DFT results

formula; system; method; Wiberg bond index (WBI) for the W-O bond to the departing group
the second intermediate in the aqueous cleavage of the W-O bond of WO2(OH)-OWO2OH (a cluster model of WO3) by HF2⁻; "3 further explicit waters, etchant at 1 mol/L, a path on which the metal first binds the new group; at this point: with the bond whole and a new group other than water on the metal"; ωB97M-V/SMD//B3LYP-D4; 0.81